We ran r²SCAN+rVV10 on ZnIn2Se4 (zinc indium selenide) [P-42m] and found that its cv at 298 K is 0.273 kJ/(kg K).
When SrAl2Cl8 (strontium tetrachloroaluminate) [P2/c] is calculated with r²SCAN+rVV10, the cv at 298 K is 0.579 kJ/(kg K).